First-principles data

When FeGa2Al6 (P-62m) is calculated with PET-OMat-S (machine-learned potential), the K<sub>0</sub> is 82 GPa.